Calculations on chalcopyrite magnesium silicon nitride (+3% biaxial strain in the (001) plane) with PBEsol yield an atomic volume of 10.7 Å3/atom.
Calculations on chalcopyrite SnMgSb2 with PET-OMAD-S (machine-learned potential) yield an atomic volume of 34.3 Å3/atom.